Calculated properties

Na3Ca2NpS6 [C2/m] | r2SCAN | hole effective mass at 2° from the c axis: 2.9 m_e | hole effective mass along the b axis: 8.4 m_e | hole mass 2° off the bc-plane normal: 14 m_e
C7H12N2O3 [P-1] | r2SCAN+rVV10 | stiffness matrix element C44: 6.1 GPa | stiffness matrix element C55: 3.3 GPa | stiffness matrix element C66: 2.2 GPa | stiffness matrix element C14: 1.4 GPa | stiffness matrix element C15: -1.7 GPa | stiffness matrix element C16: -0.2 GPa
Ga5As3Te3 [Pmm2] | r2SCAN+rVV10 | N(EF) including spin-orbit coupling: 0.008 per eV per atom
MnCr2TaO8 [Cmmm] | r2SCAN+U shifted to the HSE06 gap | computed absorption threshold measured from the band-gap energy: 0.00 eV | photon energy at which the direct absorption coefficient reaches 10 μm⁻¹: 1.02 eV | direct contribution to the absorption coefficient at 589 nm: 4.3 per μm | photovoltaic efficiency limit of a 0.5 μm film from direct optical transitions: 31.5 %
In3Ga2Sn3 [Immm] | r2SCAN | mass density: 7.07 g/cm^3
Fe2TiSi [Fm-3m] | r2SCAN | energy separation ΔE to the next valence band: 0.00 eV
bøgvadite (Na2Ba2SrAl4F20) | r2SCAN | formation enthalpy: -3.9 eV atom⁻¹
CeCu2P2 [P-3m1] | r2SCAN | energy above the convex hull: 13 meV/atom | energy of cohesion: 4.57 eV atom⁻¹ | mass density: 6.30 g/cm^3